First-principles data

With r²SCAN, we obtain for GeSb2SeSnTe4 in Cm (remark: doubtful: the cell and its end members may not have kept one structure) a mixing energy relative to Ge2Sb2SeTe4 and Sn2Sb2SeTe4 in the Cm structure of 8.726 meV/atom.